{"formula": "self-supporting (101)-cut sheet of tetragonal anatase (I41/amd) TiO2 made up of 6 layers of cations", "case": "2×1 cell, bare, doped with 2 Ga for Ti and 1 O vacancy per 39 Å² cell, dopants in the outermost cation layer", "xc": "r2SCAN on r2SCAN+rVV10 geometries", "remark": "not checked against measurements", "solution energy (taking up β-Ga2O3 and giving off rutile TiO2) [eV per Ga]": 0.619, "vacuum-level step change ΔΔE_vac (doped minus undoped, dopant side minus opposite side) [eV]": -0.46}